{"compound": "Ni₂AuSn", "space_group": "No. 123", "method": "MACE-MPA-0 (machine-learned potential)", "bulk modulus B_0 [GPa]": 136}
{"compound": "Co₅AgCu", "space_group": "No. 107", "method": "SevenNet-0 (machine-learned potential)", "bulk modulus B_0 [GPa]": 179}
{"compound": "NaTaO2", "space_group": "R3m", "method": "DFT-PBEsol", "bulk modulus B_0 [GPa]": 162}
{"compound": "MnFe₅Pt₆", "space_group": "No. 65", "method": "DFT-PBEsol", "remark": "not the ground state", "bulk modulus B_0 [GPa]": 220}
{"compound": "Mg4IrNiIn2", "space_group": "P-6m2", "system": "on the lattice of Mg4IrPtIn2", "method": "DFT-PBEsol", "bulk modulus B_0 [GPa]": 72}
{"compound": "Sc₃Cu₂Cd", "space_group": "No. 123", "method": "PET-OMAD-S (machine-learned potential)", "bulk modulus B_0 [GPa]": 81}
{"compound": "CdHgZnSe₃", "space_group": "No. 156", "method": "DFT (LDA)", "bulk modulus B_0 [GPa]": 67}
{"compound": "Lu4AsSb2Bi", "space_group": "P2/m", "method": "MACE-MPA-0 (machine-learned potential)", "bulk modulus B_0 [GPa]": 65}
{"compound": "GaB₄NP₄", "space_group": "No. 160", "method": "MACE-MPA-0 (machine-learned potential)", "bulk modulus B_0 [GPa]": 155}
{"compound": "VPdSi", "space_group": "No. 62", "method": "DFT-PBEsol", "bulk modulus B_0 [GPa]": 184}
{"compound": "Rb₂CuAuC₄", "space_group": "No. 123", "method": "BEEF-vdW", "bulk modulus B_0 [GPa]": 29}
{"compound": "MgSn₂P₂", "space_group": "No. 36", "method": "PET-MAD-S 1.6 (machine-learned potential)", "bulk modulus B_0 [GPa]": 31}